Relaxed structures from a DFT study of these cases:
- MoCl5 adsorbed on a full inhibitor layer of butylphosphonic acid (bound by BuPO3H2 → PC4H10O3* + ½ H2; 5.4 per nm²) on bare Co(0001)
- the reaction MoCl5 → MoCl4* + Cl* at a full inhibitor layer of butylphosphonic acid (bound by BuPO3H2 → PC4H10O3* + ½ H2; 5.4 per nm²) on bare Co(0001)
- the reaction [C4H9O3P]H* + MoCl5 → [C4H9O3P]MoCl4* + HCl at a full inhibitor layer of butylphosphonic acid (bound by BuPO3H2 → PC4H10O3* + ½ H2; 5.4 per nm²) on bare Co(0001)
- MoCl5 adsorbed on a full inhibitor layer of butylphosphonic acid (bound by BuPO3H2 → PC4H10O3* + ½ H2; 5.4 per nm²), less one molecule per cell, on bare Co(0001)
- the reaction [C4H9O3P]H* + MoCl5 → [C4H9O3P]MoCl4* + HCl at a full inhibitor layer of butylphosphonic acid (bound by BuPO3H2 → PC4H10O3* + ½ H2; 5.4 per nm²), less one molecule per cell, on bare Co(0001)
- the reaction MoCl5 → MoCl5* (between the inhibitors) at a full inhibitor layer of butylphosphonic acid (bound by BuPO3H2 → PC4H10O3* + ½ H2; 5.4 per nm²), less one molecule per cell, on bare Co(0001)

They can include metastable forms and reference structures, such as a clean host or a free molecule. Learned potentials proposed many of the starting structures, and made any amorphous part.

A slab (C32Cl5Co112H80MoO24P8, net moment 203.9 μB), relaxed in r2SCAN+rVV10 with the first 56 atoms held:
262
Lattice="13.0347 0 0 -6.5174 11.2884 0 0 0 32.5" pbc="T T F"
Co 3.724 0.537 6
Co 10.242 0.537 6
Co -0.466 1.344 6
Co 6.052 1.344 6
Co 1.862 2.15 6
Co 8.38 2.15 6
Co 4.19 2.957 6
Co 10.707 2.957 6
Co 0 3.763 6
Co 6.517 3.763 6
Co 2.328 4.569 6
Co 8.845 4.569 6
Co -1.862 5.375 6
Co 4.655 5.375 6
Co 0.465 6.182 6
Co 6.983 6.182 6
Co -3.724 6.988 6
Co 2.793 6.988 6
Co -1.397 7.794 6
Co 5.121 7.794 6
Co 0.931 8.601 6
Co 7.448 8.601 6
Co -3.259 9.407 6
Co 3.259 9.407 6
Co -0.931 10.213 6
Co 5.586 10.213 6
Co -5.121 11.02 6
Co 1.397 11.02 6
Co 5.121 0.269 8.001
Co 11.638 0.269 8.001
Co 0.931 1.075 8.001
Co 7.448 1.075 8.001
Co 3.259 1.881 8.001
Co 9.776 1.881 8.001
Co -0.931 2.688 8.001
Co 5.586 2.688 8.001
Co 1.397 3.494 8.001
Co 7.914 3.494 8.001
Co 3.724 4.3 8.001
Co 10.242 4.3 8.001
Co -0.465 5.107 8.001
Co 6.052 5.107 8.001
Co 1.862 5.913 8.001
Co 8.38 5.913 8.001
Co -2.328 6.719 8.001
Co 4.19 6.719 8.001
Co 0 7.526 8.001
Co 6.517 7.526 8.001
Co -4.19 8.332 8.001
Co 2.328 8.332 8.001
Co -1.862 9.138 8.001
Co 4.655 9.138 8.001
Co 0.466 9.945 8.001
Co 6.983 9.945 8.001
Co -3.724 10.751 8.001
Co 2.793 10.751 8.001
Co 10.249 0.535 10.027
Co -0.464 1.368 10.023
Co 6.058 1.352 10.022
Co 1.876 2.186 10.032
Co 8.387 2.179 10.026
Co 6.991 6.181 10.024
Co -3.722 7.012 10.023
Co 2.798 6.997 10.021
Co -1.385 7.83 10.03
Co 5.127 7.824 10.026
Co 3.707 0.536 10.082
Co 4.197 2.98 10.074
Co 10.74 2.979 10.07
Co 0.024 3.781 10.136
Co 6.54 3.77 10.068
Co 2.343 4.569 10.088
Co 8.869 4.56 10.078
Co -1.842 5.368 10.075
Co 4.672 5.357 10.057
Co 0.448 6.179 10.08
Co 0.938 8.625 10.071
Co 7.478 8.624 10.066
Co -3.237 9.426 10.133
Co 3.28 9.416 10.071
Co -0.917 10.213 10.086
Co 5.609 10.204 10.078
Co -5.101 11.013 10.074
Co 1.413 11 10.06
Co 11.669 0.266 11.913
Co 0.961 1.11 11.878
Co 7.476 1.082 11.888
Co 9.773 1.878 11.894
Co 8.412 5.911 11.911
Co 4.215 6.727 11.885
Co -2.299 6.753 11.879
Co 6.511 7.521 11.894
Co 5.142 0.316 11.955
Co 3.292 1.926 12.003
Co -0.958 2.656 12.046
Co 5.588 2.691 11.967
Co 6.111 5.14 11.995
Co 1.882 5.962 11.954
Co 0.029 7.569 11.995
Co -4.224 8.301 12.041
Co 2.326 8.335 11.968
Co 2.846 10.787 12.009
Co 1.4 3.497 12.098
Co 7.9 3.455 12.061
Co 10.244 4.326 12.068
Co 3.73 4.374 12.084
Co -0.476 5.116 12.132
Co -1.867 9.139 12.093
Co 4.637 9.1 12.06
Co 0.464 10.014 12.083
Co 6.983 9.973 12.067
Co -3.736 10.761 12.132
O 4.609 1.557 13.566
O 1.335 7.215 13.56
O 9.333 0.07 13.907
O 6.125 5.723 13.888
O -0.979 2.168 14.015
O 1.403 2.997 14.011
O 9.994 4.567 14.042
O -4.269 7.811 14.01
O -1.881 8.625 13.999
O 6.715 10.248 14.036
O 7.938 3.124 14.094
O 3.847 4.614 14.069
O -0.348 5.473 14.111
O 4.667 8.792 14.094
O 0.56 10.215 14.073
O -3.614 11.124 14.111
P 4.007 0.682 14.726
P 0.74 6.34 14.723
H 0.726 0.222 14.801
H 10.79 2.242 14.829
H 6.638 3.377 14.795
P 5.157 4.973 14.801
H 2.57 5.056 14.767
H -2.56 5.843 14.784
H 7.507 7.916 14.832
P -2.986 8.007 14.849
H 3.364 9.021 14.797
P 1.858 10.591 14.816
H -0.701 10.656 14.762
P 0.299 2.377 14.86
P 9.135 3.639 14.911
P 5.859 9.322 14.91
O 5.825 3.662 15.332
O 2.547 9.288 15.337
O 0.765 1.003 15.43
O 9.997 2.451 15.431
O 1.896 5.52 15.363
O -2.524 6.629 15.41
O 6.726 8.144 15.442
O -1.373 11.125 15.36
H 2.828 2.433 15.818
H -0.457 8.091 15.789
H 4.137 6.749 15.927
H 7.32 1.05 15.98
C 3.572 1.702 16.128
H -0.762 4.076 16.079
H 7.891 5.258 16.095
C 0.275 7.357 16.119
H -4.033 9.708 16.071
H 4.606 10.949 16.063
C 7.987 0.238 16.287
H 4.494 2.256 16.32
C 4.776 5.922 16.256
H 1.194 7.907 16.332
C -0.069 3.281 16.364
C 8.624 4.5 16.393
C -3.348 8.906 16.356
C 5.333 10.193 16.381
H 8.923 0.709 16.597
H 5.711 6.371 16.598
H 0.854 3.778 16.673
H 9.511 5.052 16.717
H -2.425 9.395 16.676
H 6.215 10.746 16.715
H 3.32 4.484 16.979
H 8.269 7.451 17.126
H -0.007 10.161 17.1
H 2.246 0.374 17.206
H 11.55 1.842 17.165
H -1.099 6.065 17.179
H 3.919 8.785 17.234
H 7.217 3.098 17.265
C 3.16 0.941 17.391
C 4.103 5.134 17.378
C -0.167 6.598 17.372
C 0.861 10.729 17.442
C -0.635 2.436 17.511
C -3.932 8.056 17.491
C 4.798 9.354 17.542
C 8.116 3.647 17.554
H 0.585 5.849 17.629
H 3.939 0.218 17.654
H 8.876 2.904 17.815
H 5.559 8.63 17.849
H 1.593 9.999 17.804
H 0.125 1.728 17.853
H 4.837 4.48 17.86
H 2.839 6.788 17.877
H -3.173 7.356 17.851
H 6.255 1.107 18.184
H 2.221 2.659 18.273
H -1.832 4.028 18.316
H -1.045 8.341 18.271
H -5.148 9.652 18.255
C 3.49 6.077 18.401
H 3.726 11.015 18.379
H 7.072 5.276 18.493
C 6.961 0.366 18.579
C 2.936 1.883 18.568
C -0.357 7.537 18.559
C -4.418 8.93 18.641
C -1.08 3.315 18.675
C 4.433 10.249 18.723
H 3.869 2.409 18.801
C 7.814 4.516 18.771
H 0.596 8.027 18.787
H 7.835 0.934 18.915
H 4.281 6.672 18.87
H -0.233 3.919 19.018
H 1.854 4.802 19.046
H 8.72 5.07 19.046
H -3.581 9.526 19.021
H 5.327 10.796 19.047
H 7.126 7.561 19.432
H 10.523 1.934 19.545
C 2.698 5.353 19.468
H -1.091 10.4 19.465
H 1.497 0.635 19.607
H -1.839 6.344 19.606
H 2.936 8.941 19.6
H 6.383 3.188 19.725
C 2.429 1.169 19.812
C 11.395 2.521 19.845
C -0.883 6.838 19.804
C 7.993 8.131 19.777
C -0.183 10.933 19.762
C 3.839 9.485 19.895
C 7.309 3.719 19.963
H 3.321 4.619 19.986
H 3.158 0.438 20.171
H -0.893 1.829 20.244
H -0.186 6.077 20.162
H 2.294 6.058 20.197
H 8.706 7.419 20.199
H 0.503 10.2 20.193
H 8.046 2.976 20.28
H 4.54 8.75 20.295
H 6.061 0.35 20.55
H 2.249 1.873 20.626
H -1.033 7.547 20.62
H 7.66 8.784 20.585
H 11.092 3.182 20.659
H 3.567 10.154 20.713
H 7.095 4.364 20.815
Cl 5.062 6.262 21.736
Cl 4.419 3.18 22.346
Cl 1.372 4.194 22.297
Mo 3.346 5.214 22.838
Cl 2.202 7.258 22.791
Cl 3.703 5.165 25.014

A slab (C32Cl5Co112H80MoO24P8, net moment 204.4 μB), relaxed in r2SCAN+rVV10 with the first 56 atoms held:
262
Lattice="13.0347 0 0 -6.5174 11.2884 0 0 0 32.5" pbc="T T F"
Co 3.724 0.537 6
Co 10.242 0.537 6
Co -0.466 1.344 6
Co 6.052 1.344 6
Co 1.862 2.15 6
Co 8.38 2.15 6
Co 4.19 2.957 6
Co 10.707 2.957 6
Co 0 3.763 6
Co 6.517 3.763 6
Co 2.328 4.569 6
Co 8.845 4.569 6
Co -1.862 5.375 6
Co 4.655 5.375 6
Co 0.465 6.182 6
Co 6.983 6.182 6
Co -3.724 6.988 6
Co 2.793 6.988 6
Co -1.397 7.794 6
Co 5.121 7.794 6
Co 0.931 8.601 6
Co 7.448 8.601 6
Co -3.259 9.407 6
Co 3.259 9.407 6
Co -0.931 10.213 6
Co 5.586 10.213 6
Co -5.121 11.02 6
Co 1.397 11.02 6
Co 5.121 0.269 8.001
Co 11.638 0.269 8.001
Co 0.931 1.075 8.001
Co 7.448 1.075 8.001
Co 3.259 1.881 8.001
Co 9.776 1.881 8.001
Co -0.931 2.688 8.001
Co 5.586 2.688 8.001
Co 1.397 3.494 8.001
Co 7.914 3.494 8.001
Co 3.724 4.3 8.001
Co 10.242 4.3 8.001
Co -0.465 5.107 8.001
Co 6.052 5.107 8.001
Co 1.862 5.913 8.001
Co 8.38 5.913 8.001
Co -2.328 6.719 8.001
Co 4.19 6.719 8.001
Co 0 7.526 8.001
Co 6.517 7.526 8.001
Co -4.19 8.332 8.001
Co 2.328 8.332 8.001
Co -1.862 9.138 8.001
Co 4.655 9.138 8.001
Co 0.466 9.945 8.001
Co 6.983 9.945 8.001
Co -3.724 10.751 8.001
Co 2.793 10.751 8.001
Co 10.266 0.53 10.043
Co 6.065 1.347 10.013
Co -0.449 1.354 10.04
Co 8.385 2.181 10.011
Co 10.737 2.99 10.03
Co 7.008 6.175 10.046
Co -3.708 6.997 10.039
Co 2.806 6.989 10.012
Co 5.127 7.823 10.01
Co 7.477 8.635 10.029
Co 3.712 0.549 10.102
Co 1.875 2.169 10.076
Co 4.177 2.974 10.092
Co 0.03 3.785 10.079
Co 6.535 3.775 10.071
Co 2.355 4.574 10.067
Co 8.872 4.576 10.102
Co -1.842 5.381 10.089
Co 4.687 5.358 10.066
Co 0.453 6.192 10.099
Co -1.384 7.815 10.071
Co 0.918 8.617 10.086
Co -3.23 9.432 10.079
Co 3.276 9.419 10.068
Co -0.905 10.22 10.065
Co 5.614 10.218 10.099
Co -5.101 11.026 10.093
Co 1.427 11.004 10.063
Co 9.764 1.886 11.849
Co 6.502 7.532 11.85
Co 7.481 1.08 11.889
Co 5.598 2.684 11.924
Co 4.22 6.726 11.889
Co 2.338 8.327 11.917
Co 5.167 0.302 11.952
Co 11.634 0.259 12.013
Co 0.959 1.063 11.984
Co -0.965 2.712 11.965
Co 1.413 3.527 12.026
Co 7.912 3.463 12.041
Co 1.909 5.945 11.951
Co 8.375 5.908 12.019
Co -2.297 6.707 11.975
Co -4.227 8.36 11.96
Co 4.653 9.108 12.037
Co -1.85 9.173 12.022
Co 2.846 10.774 12.045
Co 3.315 1.91 12.117
Co 3.761 4.349 12.086
Co 10.251 4.276 12.055
Co -0.453 5.076 12.08
Co 6.108 5.133 12.052
Co 0.054 7.552 12.108
Co 6.992 9.922 12.058
Co 0.497 9.99 12.074
Co -3.709 10.725 12.087
O 4.655 1.386 13.627
O -0.732 1.507 13.595
O 1.373 7.02 13.618
O -4.03 7.172 13.597
O -1.71 8.051 13.745
O 1.571 2.418 13.761
O 8.007 2.82 14.059
O 10.199 4.069 14.069
O 3.935 4.259 14.138
O -0.233 5.169 14.073
O 6.182 5.42 14.089
O 4.752 8.47 14.05
O 6.943 9.72 14.079
O 0.652 9.886 14.124
O -3.474 10.833 14.081
O 2.903 11.041 14.079
P 0.413 1.825 14.605
P -2.872 7.473 14.595
P 4.093 0.429 14.729
H 9.825 1.04 14.741
H -2.453 5.315 14.723
P 0.814 6.06 14.718
H -5.678 10.962 14.744
H 6.706 3.026 14.844
H 2.677 4.793 14.754
H 6.576 6.716 14.778
H 3.444 8.65 14.807
H -0.581 10.43 14.753
P 9.258 3.172 14.881
P 5.201 4.59 14.937
P 5.989 8.837 14.89
P 1.924 10.201 14.916
O 0.85 0.525 15.308
O 10.006 1.872 15.298
O 1.978 5.239 15.342
O -2.444 6.168 15.289
O 6.723 7.544 15.348
O 5.925 3.294 15.428
O 2.643 8.894 15.377
O -1.264 10.886 15.352
H -0.853 3.525 15.647
H -4.11 9.186 15.641
H -0.452 7.733 15.839
H 2.819 2.08 15.875
C -0.085 2.834 15.998
C -3.348 8.488 15.99
H 7.429 0.64 16.143
H 4.191 6.345 16.091
C 0.294 7.001 16.147
H 4.872 10.502 16.098
C 3.593 1.37 16.164
H 8.149 4.788 16.191
H -2.474 9.097 16.242
H 0.783 3.45 16.253
H 4.484 1.958 16.398
C 8.877 4.004 16.422
C 4.777 5.481 16.423
H 1.192 7.564 16.409
C 5.556 9.7 16.399
C 1.532 11.072 16.426
H 9.793 4.531 16.705
H 6.466 10.206 16.734
H 8.997 0.191 16.792
H 5.709 5.875 16.837
H 11.653 1.375 16.937
H 8.384 7.033 16.925
H 3.255 4.061 17.055
H -1.074 5.631 17.105
C -0.544 2.017 17.214
C -3.816 7.677 17.207
H 4.081 8.343 17.233
H -0.033 9.761 17.155
H -4.207 11.23 17.152
C -0.161 6.176 17.349
C 3.192 0.542 17.383
H 7.454 2.678 17.384
H 0.264 1.356 17.537
C 4.012 4.71 17.501
H -3.012 7.018 17.542
C 0.857 10.267 17.536
C 8.424 3.136 17.594
H 0.602 5.431 17.586
C 4.977 8.88 17.551
H -2.519 11.131 17.629
H 9.141 2.32 17.732
H 2.678 6.337 17.886
H 5.705 8.127 17.866
H 1.543 9.488 17.887
H -5.012 9.275 18.008
H -1.773 3.566 18.062
H 4.707 4.066 18.051
H 6.319 0.674 18.317
H 2.173 2.189 18.316
H -1.063 7.883 18.293
C -0.954 2.911 18.375
C -4.243 8.577 18.359
H 3.936 10.562 18.384
C 3.341 5.68 18.463
C 2.908 1.425 18.594
H -0.123 3.575 18.631
C -0.398 7.057 18.571
H -3.396 9.199 18.667
C 4.63 9.784 18.73
C 0.469 11.177 18.695
H 7.583 4.738 18.771
H 3.815 1.973 18.87
C 8.342 3.955 18.878
H 4.105 6.317 18.914
H 0.549 7.522 18.866
H 9.296 4.477 19.024
H 7.882 0.407 19.056
H 5.535 10.315 19.051
H 1.755 4.372 19.159
H 7.394 7.187 19.27
H 10.833 1.453 19.389
H 1.496 0.08 19.548
H -1.94 5.834 19.482
C 8.261 7.79 19.546
H -1.12 9.954 19.526
C 11.669 2.123 19.608
C 2.567 4.981 19.566
H 3.097 8.531 19.616
C 2.402 0.64 19.796
C -0.99 6.303 19.752
H -4.019 7.107 19.942
C 4.022 9.037 19.907
C -0.199 10.449 19.85
H -0.54 1.509 19.975
H 7.041 2.648 20.016
C 8.028 3.107 20.1
H 3.222 4.32 20.134
H -0.319 5.515 20.099
H -3.368 11.211 20.142
H 8.767 2.312 20.227
H 2.136 5.699 20.266
H 4.702 8.274 20.294
H 0.457 9.682 20.269
H 11.361 2.786 20.418
H 7.953 8.449 20.36
H 2.175 1.302 20.633
H -1.178 6.972 20.594
H 3.785 9.718 20.726
H -0.458 11.141 20.653
Cl 5.784 5.58 20.924
H 8.022 3.715 21.005
Cl 4.717 2.608 21.762
Mo 5.058 4.516 22.948
Cl 3.427 6.061 23.1
Cl 7.086 4.894 23.827
Cl 4.321 3.463 24.871

A slab (C32Co112H80O24P8, net moment 202.5 μB), relaxed in r2SCAN+rVV10 with the first 56 atoms held:
256
Lattice="13.0347 0 0 -6.5174 11.2884 0 0 0 27.5" pbc="T T F"
Co 3.724 0.537 6
Co 10.242 0.537 6
Co -0.466 1.344 6
Co 6.052 1.344 6
Co 1.862 2.15 6
Co 8.38 2.15 6
Co 4.19 2.957 6
Co 10.707 2.957 6
Co 0 3.763 6
Co 6.517 3.763 6
Co 2.328 4.569 6
Co 8.845 4.569 6
Co -1.862 5.375 6
Co 4.655 5.375 6
Co 0.465 6.182 6
Co 6.983 6.182 6
Co -3.724 6.988 6
Co 2.793 6.988 6
Co -1.397 7.794 6
Co 5.121 7.794 6
Co 0.931 8.601 6
Co 7.448 8.601 6
Co -3.259 9.407 6
Co 3.259 9.407 6
Co -0.931 10.213 6
Co 5.586 10.213 6
Co -5.121 11.02 6
Co 1.397 11.02 6
Co 5.121 0.269 8.001
Co 11.638 0.269 8.001
Co 0.931 1.075 8.001
Co 7.448 1.075 8.001
Co 3.259 1.881 8.001
Co 9.776 1.881 8.001
Co -0.931 2.688 8.001
Co 5.586 2.688 8.001
Co 1.397 3.494 8.001
Co 7.914 3.494 8.001
Co 3.724 4.3 8.001
Co 10.242 4.3 8.001
Co -0.465 5.107 8.001
Co 6.052 5.107 8.001
Co 1.862 5.913 8.001
Co 8.38 5.913 8.001
Co -2.328 6.719 8.001
Co 4.19 6.719 8.001
Co 0 7.526 8.001
Co 6.517 7.526 8.001
Co -4.19 8.332 8.001
Co 2.328 8.332 8.001
Co -1.862 9.138 8.001
Co 4.655 9.138 8.001
Co 0.466 9.945 8.001
Co 6.983 9.945 8.001
Co -3.724 10.751 8.001
Co 2.793 10.751 8.001
Co 10.267 0.53 10.044
Co 6.065 1.344 10.012
Co -0.45 1.354 10.043
Co 8.386 2.18 10.01
Co 10.737 2.992 10.032
Co 7.009 6.174 10.044
Co -3.709 6.998 10.042
Co 2.806 6.988 10.011
Co 5.127 7.825 10.01
Co 7.479 8.636 10.032
Co 3.714 0.546 10.1
Co 1.876 2.171 10.074
Co 4.177 2.972 10.085
Co 0.03 3.785 10.083
Co 6.536 3.778 10.069
Co 2.354 4.574 10.069
Co 8.873 4.575 10.101
Co -1.841 5.382 10.092
Co 4.686 5.359 10.066
Co 0.455 6.19 10.101
Co -1.383 7.815 10.075
Co 0.918 8.616 10.085
Co -3.229 9.43 10.081
Co 3.277 9.421 10.069
Co -0.905 10.218 10.069
Co 5.615 10.22 10.101
Co -5.099 11.027 10.092
Co 1.428 11.003 10.066
Co 9.763 1.887 11.848
Co 6.506 7.532 11.847
Co 7.478 1.082 11.887
Co 5.6 2.688 11.913
Co 4.22 6.727 11.887
Co 2.342 8.332 11.913
Co 5.166 0.301 11.955
Co 11.638 0.268 12.017
Co 0.965 1.064 11.973
Co -0.968 2.705 11.968
Co 1.406 3.519 12.028
Co 7.912 3.467 12.035
Co 6.103 5.138 12.048
Co 1.907 5.945 11.955
Co 8.379 5.912 12.017
Co -2.295 6.707 11.974
Co -4.224 8.351 11.966
Co 4.655 9.112 12.034
Co -1.85 9.162 12.029
Co 2.845 10.781 12.049
Co 3.32 1.904 12.102
Co 3.753 4.345 12.073
Co 10.248 4.279 12.06
Co -0.454 5.076 12.083
Co 0.061 7.55 12.107
Co 6.991 9.925 12.06
Co 0.495 9.989 12.074
Co -3.711 10.721 12.082
O 4.637 1.379 13.643
O -0.802 1.527 13.642
O 1.38 7.018 13.645
O -4.046 7.172 13.638
O 1.522 2.425 13.783
O -1.723 8.073 13.793
O 7.982 2.846 14.081
O 10.191 4.078 14.103
O 3.903 4.256 14.147
O -0.249 5.178 14.102
O 6.148 5.44 14.108
O 4.727 8.487 14.08
O 6.935 9.721 14.102
O 0.645 9.901 14.149
O -3.506 10.825 14.101
O 2.891 11.084 14.109
P 0.363 1.836 14.617
P -2.886 7.482 14.62
P 4.07 0.419 14.728
P 0.81 6.058 14.729
H 9.805 1.086 14.801
H 6.691 3.041 14.835
H 2.657 4.78 14.77
H -2.443 5.336 14.765
H 6.548 6.728 14.799
H 3.434 8.684 14.834
H -0.601 10.428 14.771
H -5.705 10.98 14.761
P 9.226 3.206 14.902
P 5.17 4.592 14.929
P 5.971 8.848 14.901
P 1.914 10.235 14.93
O 0.806 0.539 15.333
O -2.449 6.183 15.336
O 9.941 1.908 15.387
O 5.9 3.299 15.421
O 1.964 5.224 15.37
O 6.689 7.55 15.384
O 2.643 8.942 15.42
O -1.292 10.877 15.37
H -0.881 3.546 15.668
H -4.139 9.188 15.665
H 2.799 2.082 15.86
H -0.454 7.724 15.865
C -0.121 2.847 16.021
C -3.377 8.494 16.02
H 7.381 0.662 16.141
H 8.106 4.872 16.111
H 4.116 6.307 16.135
H 4.85 10.514 16.109
C 3.567 1.37 16.162
C 0.312 7.009 16.165
H 0.752 3.454 16.278
H -2.506 9.105 16.276
H 4.46 1.953 16.398
C 8.797 4.077 16.414
C 4.753 5.47 16.436
H 1.207 7.588 16.401
C 5.541 9.719 16.412
C 1.498 11.11 16.439
H 9.702 4.59 16.747
H 6.446 10.233 16.745
H 8.949 0.253 16.811
H 5.685 5.904 16.807
H 11.603 1.397 16.945
H 8.35 7.042 16.948
H -1.002 5.606 17.141
H -4.258 11.249 17.138
C -0.597 2.037 17.233
H 7.331 2.711 17.241
H 3.216 4.123 17.155
C -3.85 7.684 17.234
H 4.08 8.347 17.239
H -0.047 9.772 17.156
C 3.148 0.548 17.376
C -0.108 6.186 17.378
C 4.082 4.662 17.543
C 0.826 10.302 17.544
H 0.204 1.373 17.571
C 8.222 3.255 17.563
H 0.682 5.47 17.624
H -3.047 7.023 17.573
C 4.966 8.898 17.562
H -2.574 11.126 17.626
H 8.957 2.507 17.879
H 4.784 3.91 17.921
H 5.705 8.155 17.883
H 1.523 9.542 17.915
H -1.812 3.617 18.039
H -5.068 9.263 18.039
H 6.226 0.683 18.283
H 2.147 2.208 18.301
H 2.947 6.324 18.269
H -1.095 7.851 18.31
C -1.027 2.935 18.384
H 7.146 4.913 18.395
C -4.28 8.584 18.384
H 3.875 10.55 18.385
C 2.868 1.432 18.585
C -0.38 7.069 18.591
H -0.187 3.574 18.679
C 7.862 4.156 18.739
C 3.64 5.579 18.678
H -3.442 9.226 18.676
C 4.598 9.802 18.733
C 0.394 11.215 18.685
H 3.784 1.965 18.862
H 0.541 7.594 18.868
H 4.507 6.142 19.042
H 5.485 10.367 19.044
H 7.785 0.478 19.053
H 8.754 4.712 19.053
H 10.65 1.534 19.334
H 7.401 7.182 19.34
H 1.418 0.127 19.533
H 2.091 4.305 19.504
H -1.838 5.772 19.537
H -1.171 9.956 19.504
C 11.509 2.158 19.594
H 6.371 2.861 19.637
C 8.26 7.808 19.596
H 3.122 8.496 19.638
C 2.339 0.66 19.785
C 2.981 4.846 19.836
C -0.912 6.297 19.79
C -0.272 10.481 19.839
C 7.277 3.402 19.924
C 4.021 9.049 19.922
H -0.748 1.498 19.987
H -3.995 7.15 19.988
H -0.193 5.547 20.128
H -3.454 11.206 20.128
H 7.988 2.669 20.313
H 3.661 4.115 20.28
H 4.74 8.326 20.317
H 0.399 9.736 20.274
H 11.203 2.83 20.399
H 7.955 8.481 20.401
H 2.121 1.326 20.623
H 2.676 5.54 20.622
H -1.122 6.962 20.63
H -0.566 11.171 20.632
H 7.017 4.08 20.739
H 3.753 9.73 20.732
